Crystal; System; Method; Length of the Nb-N bond to the dissociating ligand before dissociation [angstrom]; Total Wiberg-Mayer bond order to the leaving ligand; Relaxed force constant of the bond that breaks [N/m]; q_Bader(LG), reactant (LG = leaving group) [e]; Electronic dissociation energy to unrelaxed fragments [kJ/mol]
gas-phase reaction NbF4(hmds) → NbF4 + hmds; hmds: bis(trimethylsilyl)amido; PBE0-D3(BJ); 1.905; 1.20; 387; -0.30; 488
gas-phase reaction Nb(NtBu)(NEt2)3 → Nb(NtBu)(NEt2)2 + NEt2; -; PBE0-D3(BJ); 2.010; 0.89; 281; -0.54; 385